Within ωB97M-V/C-PCM//B3LYP-D4, Si-H bond oxidation by H2O2 in aqueous solution, SiH(NH2)2-H cluster model of hydrogen-rich nitride or polysilazane (multistep oxidation in 1 M etchant with 3 extra explicit solvent waters) (remark: this method missed its lab check; probably too high, as this functional overestimates saddles with a long O-O bond) is found to have a Gibbs energy of the fifth transition state relative to the separated reactants (H-O forms, Si-H breaks and O-O breaks, 25 °C) of 21.8 kJ/mol.
the H3PO4-assisted hydrolysis of the Si–N bond of SiF2-NH in the SiF2NH(SiH2NH)3 ring (a silicon nitride cluster model) in aqueous solution (3 added explicit waters, c(etchant) = 1 mol/L, along the associative path) was studied in ωB97M-V/C-PCM//B3LYP-D4 (remark: this method missed its lab check; in ωB97M-V/SMD it lies below a neighboring minimum, so is no barrier from that side), where its Gibbs energy at 25 °C of transition state 5 (2 hydrogen transfers) with respect to the infinitely separated reactants equals -10.2 kJ mol⁻¹ and its Gibbs energy of the sixth transition state relative to the separated reactants (3 H transfers, 25 °C) equals 20.0 kJ/mol.